First-principles data

When Ba₂BiO₆Sc (space group R3̄) is calculated with DFT (r2SCAN) (remark: doubtful), the hole mass (harmonic mean over directions) is 1.196 m_e. We ran hybrid DFT (HSE06) on FeO₄Ta (space group F222) and found that its hole mass (harmonic mean over directions) is 1.868 m_e and its largest spin moment on one atom is 4.130 μB. In experiments on FeO4Ta (P42/mnm), the ordered moment is 2.96 μB (for Fe, 77 K). We ran mBJ on Li2Ta2SeS3 (space group P3m1) and found that its hole mass (harmonic mean over directions) is 0.642 m_e. We ran DFT (r2SCAN) on NaLuRuH6 (space group F-43m) (remark: doubtful) and found that its hole mass (harmonic mean over directions) is 9.233 m_e. We ran TASK on CdZn2SeTe2 (space group P3m1) and found that its hole mass (harmonic mean over directions) is 0.309 m_e. We ran MGGAC on InN₂Sc (space group P2/m) (remark: doubtful) and found that its hole mass (harmonic mean over directions) is 0.654 m_e. We ran DFT-PBEsol on AgCd2GaTe4 (space group Pmn21) and found that its hole mass (harmonic mean over directions) is 0.150 m_e, its shear modulus (Hill average) is 15.45 GPa, its Young's modulus (Hill average) is 41.53 GPa, its Poisson's ratio (Hill average) is 0.344 and its longitudinal speed of sound in a polycrystal is 3.310 km/s. We ran DFT (r2SCAN) on Al₂Na₂PoTe₃ (space group Fmm2) (remark: doubtful) and found that its hole mass (harmonic mean over directions) is 0.490 m_e.